r2SCAN shifted to the HSE06 gap run on PaNpVO6 in P-31c finished: refractive index at long wavelengths = 2.25, electronic permittivity = 5.08, refractive index at 589 nm = 2.41, birefringence at long wavelengths = 0.089, birefringence at 589 nm = 0.089, onset of direct absorption at 1 per μm = 2.50 eV
r2SCAN shifted to the HSE06 gap run on RbNa3(NO3)4 in R32 finished: refractive index at long wavelengths = 1.54, electronic permittivity = 2.36, refractive index at 589 nm = 1.55, birefringence at long wavelengths = 0.262, birefringence at 589 nm = 0.281, Abbe number = 41
r2SCAN+rVV10 shifted to the HSE06 gap run on InPu2Br6 in P-31m finished: refractive index at long wavelengths = 2.50, electronic permittivity = 6.25, refractive index at 589 nm = 2.16, birefringence at long wavelengths = 1.216, birefringence at 589 nm = 0.221, onset of direct absorption at 1 per μm = 0.63 eV
r2SCAN shifted to the HSE06 gap run on MgZn2MnS4 in I-42m finished: refractive index at long wavelengths = 2.19, electronic permittivity = 4.77, refractive index at 589 nm = 2.27, birefringence at long wavelengths = 0.012, birefringence at 589 nm = 0.016, Abbe number = 20
r2SCAN+rVV10 shifted to the HSE06 gap run on Tl2PbAuBr6 in P-1 finished: refractive index at long wavelengths = 3.29, electronic permittivity = 10.8, refractive index at 589 nm = 2.06, birefringence at long wavelengths = 2.239, birefringence at 589 nm = 1.290, onset of direct absorption at 1 per μm = 0.97 eV
r2SCAN shifted to the HSE06 gap run on Rb2MgZnF6 in P4/mmm finished: refractive index at long wavelengths = 1.48, electronic permittivity = 2.18, refractive index at 589 nm = 1.48, birefringence at long wavelengths = 0.004, birefringence at 589 nm = 0.004, Abbe number = 110
r2SCAN+rVV10 shifted to the HSE06 gap run on C3H11N11O3 in P-1 finished: refractive index at long wavelengths = 1.70, electronic permittivity = 2.87, refractive index at 589 nm = 1.73, birefringence at long wavelengths = 0.223, birefringence at 589 nm = 0.267, Abbe number = 25
r2SCAN+rVV10 shifted to the HSE06 gap run on Zn2PAt in I-42d finished: refractive index at long wavelengths = 2.68, electronic permittivity = 7.18, refractive index at 589 nm = 2.96, birefringence at long wavelengths = 0.057, birefringence at 589 nm = 0.111, onset of direct absorption at 1 per μm = 2.24 eV
r2SCAN+rVV10 shifted to the HSE06 gap run on GaHTe in Cm finished: refractive index at long wavelengths = 2.61, electronic permittivity = 6.79, refractive index at 589 nm = 2.90, birefringence at long wavelengths = 0.255, birefringence at 589 nm = 0.294, onset of direct absorption at 1 per μm = 2.78 eV
r2SCAN+U shifted to the HSE06 gap run on LiGd2MoO6 in C2/m finished: refractive index at long wavelengths = 2.24, electronic permittivity = 5.04, refractive index at 589 nm = 2.35, birefringence at long wavelengths = 0.128, birefringence at 589 nm = 0.105, onset of direct absorption at 1 per μm = 2.26 eV
r2SCAN+rVV10 shifted to the HSE06 gap run on Tl2MgBrCl3 in Immm finished: refractive index at long wavelengths = 1.95, electronic permittivity = 3.78, refractive index at 589 nm = 2.00, birefringence at long wavelengths = 0.057, birefringence at 589 nm = 0.064, Abbe number = 24
r2SCAN shifted to the HSE06 gap run on SrCuCr2O8 in P-1 finished: refractive index at long wavelengths = 2.15, electronic permittivity = 4.60, refractive index at 589 nm = 2.22, birefringence at long wavelengths = 0.110, birefringence at 589 nm = 0.129, Abbe number = 20
r2SCAN+rVV10 shifted to the HSE06 gap run on C8H15Cl3N2O4 in P21 finished: refractive index at long wavelengths = 1.64, electronic permittivity = 2.68, refractive index at 589 nm = 1.65, birefringence at long wavelengths = 0.056, birefringence at 589 nm = 0.060, Abbe number = 58
r2SCAN shifted to the HSE06 gap run on CaGeSeO6 in P-31c finished: refractive index at long wavelengths = 1.82, electronic permittivity = 3.32, refractive index at 589 nm = 1.85, birefringence at long wavelengths = 0.053, birefringence at 589 nm = 0.057, Abbe number = 50
r2SCAN+U shifted to the HSE06 gap run on Na2Ni2MnO6 in C2/m finished: refractive index at long wavelengths = 2.21, electronic permittivity = 4.89, refractive index at 589 nm = 2.36, birefringence at long wavelengths = 0.480, birefringence at 589 nm = 0.604, onset of direct absorption at 1 per μm = 2.53 eV
r2SCAN shifted to the HSE06 gap + SOC run on CsPbSbBr6 in P312 finished: refractive index at long wavelengths = 2.04, electronic permittivity = 4.17, refractive index at 589 nm = 2.17, birefringence at long wavelengths = 0.017, birefringence at 589 nm = 0.031, Abbe number = 9.8
r2SCAN+rVV10 shifted to the HSE06 gap run on Bi3O2Se3 in I4/mmm finished: refractive index at long wavelengths = 3.67, electronic permittivity = 13.4, refractive index at 589 nm = 4.19, birefringence at long wavelengths = 0.770, birefringence at 589 nm = 0.765, onset of direct absorption at 1 per μm = 1.28 eV
r2SCAN+rVV10 shifted to the HSE06 gap run on C8H6F3NO in P-1 finished: refractive index at long wavelengths = 1.72, electronic permittivity = 2.95, refractive index at 589 nm = 1.76, birefringence at long wavelengths = 0.361, birefringence at 589 nm = 0.409, Abbe number = 22
r2SCAN shifted to the HSE06 gap run on Li3HoEr2Se6 in C2/m finished: refractive index at long wavelengths = 2.46, electronic permittivity = 6.06, refractive index at 589 nm = 2.62, birefringence at long wavelengths = 0.109, birefringence at 589 nm = 0.149, onset of direct absorption at 1 per μm = 3.60 eV
r2SCAN shifted to the HSE06 gap run on Sr2(O2)F2 in C2/m finished: refractive index at long wavelengths = 1.57, electronic permittivity = 2.48, refractive index at 589 nm = 1.59, birefringence at long wavelengths = 0.094, birefringence at 589 nm = 0.097, Abbe number = 75
r2SCAN shifted to the HSE06 gap run on EuBiW2O9 in Pnma finished: refractive index at long wavelengths = 2.06, electronic permittivity = 4.23, refractive index at 589 nm = 2.11, birefringence at long wavelengths = 0.078, birefringence at 589 nm = 0.086, Abbe number = 24
r2SCAN shifted to the HSE06 gap run on CsTlSeO3 in P-3m1 finished: refractive index at long wavelengths = 1.91, electronic permittivity = 3.66, refractive index at 589 nm = 1.97, birefringence at long wavelengths = 0.083, birefringence at 589 nm = 0.091, Abbe number = 21
r2SCAN shifted to the HSE06 gap run on AgCoSe2 in R-3m finished: refractive index at long wavelengths = 3.33, electronic permittivity = 11.1, refractive index at 589 nm = 4.57, birefringence at long wavelengths = 0.032, birefringence at 589 nm = 0.259, onset of direct absorption at 1 per μm = 2.00 eV
r2SCAN+rVV10 shifted to the HSE06 gap run on C10H16AgF6N4P in C2/c finished: refractive index at long wavelengths = 1.65, electronic permittivity = 2.71, refractive index at 589 nm = 1.69, birefringence at long wavelengths = 0.116, birefringence at 589 nm = 0.099, Abbe number = 20
r2SCAN+rVV10 shifted to the HSE06 gap run on KInGa2Cl8 in P-3m1 finished: refractive index at long wavelengths = 1.63, electronic permittivity = 2.67, refractive index at 589 nm = 1.66, birefringence at long wavelengths = 0.026, birefringence at 589 nm = 0.026, Abbe number = 30
r2SCAN shifted to the HSE06 gap run on Mg2Nb2O7 in P-1 finished: refractive index at long wavelengths = 1.95, electronic permittivity = 3.80, refractive index at 589 nm = 1.99, birefringence at long wavelengths = 0.069, birefringence at 589 nm = 0.072, Abbe number = 33
r2SCAN shifted to the HSE06 gap run on Cs2SbF8 in C2/m finished: refractive index at long wavelengths = 1.40, electronic permittivity = 1.95, refractive index at 589 nm = 1.41, birefringence at long wavelengths = 0.111, birefringence at 589 nm = 0.131, Abbe number = 43
r2SCAN shifted to the HSE06 gap + SOC run on RbKPb2F6 in Amm2 finished: refractive index at long wavelengths = 1.65, electronic permittivity = 2.72, refractive index at 589 nm = 1.68, birefringence at long wavelengths = 0.021, birefringence at 589 nm = 0.026, Abbe number = 25
r2SCAN shifted to the HSE06 gap run on NdY3S6 in P21/m finished: refractive index at long wavelengths = 2.48, electronic permittivity = 6.14, refractive index at 589 nm = 2.65, birefringence at long wavelengths = 0.024, birefringence at 589 nm = 0.035, onset of direct absorption at 1 per μm = 2.52 eV
r2SCAN shifted to the HSE06 gap run on TlCu(SeO4)(OH) in P21/m finished: refractive index at long wavelengths = 1.84, electronic permittivity = 3.40, refractive index at 589 nm = 1.88, birefringence at long wavelengths = 0.072, birefringence at 589 nm = 0.083, Abbe number = 35
r2SCAN+rVV10 shifted to the HSE06 gap run on C9H6FNO3S in P-1 finished: refractive index at long wavelengths = 1.80, electronic permittivity = 3.22, refractive index at 589 nm = 1.85, birefringence at long wavelengths = 0.436, birefringence at 589 nm = 0.503, Abbe number = 20
r2SCAN shifted to the HSE06 gap run on LaScTeO6 in P-31c finished: refractive index at long wavelengths = 1.88, electronic permittivity = 3.55, refractive index at 589 nm = 1.91, birefringence at long wavelengths = 0.049, birefringence at 589 nm = 0.053, Abbe number = 44